DFT results

HSE06 run on 4H-silicon carbide, Ca_C, 4H, Ca substituting for C(h) in an off-center geometry, charge +3, 1 unpaired electron (remark: rough, as its electronic state depends on the k-points) finished: distance r(Ca–Si) to the 4th nearest Si (counting atoms neighbouring Ca or its site before relaxation) = 2.75 angstrom, Ca–Si stretching force constant for the 4th nearest Si among the neighbors of Ca and of its initial site = 6.0 eV/Å²